Calculated properties

SrCa3Hf4O12 [Pm] was studied in Meep, on r2SCAN with the gap of HSE06, where its efficiency of a flat lens's zone at 365 nm equals 56.3 %.
magnesium beryllium arsenide (MgBe₂As₂) [P3̄m1] (gap: own, wavelength: 365, pitch: 164, height: 292) was studied in Meep, on r2SCAN, where its efficiency of a flat lens's zone at 365 nm equals 18.9 %.
MgAl2GeN4 [Pmn21] (gap: G0W0, wavelength: 365, pitch: 164, height: 292) was studied in Meep, on r2SCAN with the gap of G₀W₀@r2SCAN, where its efficiency of a flat lens's zone at 365 nm equals 60.7 %.
Within an index that was given by hand, 2H-GaP (gap: HSE06, wavelength: 365, pitch: 164, height: 292) (remark: with an index that was given by hand) is found to have an efficiency of a flat lens's zone at 365 nm of 18 % and a film's extinction coefficient k at 365 nm of 0.40.
SrPb₂(BO₃)₂ [P3̄] was studied in Meep, on r2SCAN+rVV10 with the gap of HSE06, where its efficiency of a flat lens's zone at 365 nm equals 52.4 %.
BiGaO3 [Pcca] was studied in Meep, on r2SCAN with the gap of HSE06, where its efficiency of a flat lens's zone at 365 nm equals 77.9 %.
TlZnAsO₄ [P2₁] was studied in Meep, on r2SCAN with the gap of HSE06, where its efficiency of a flat lens's zone at 365 nm equals 54.1 %.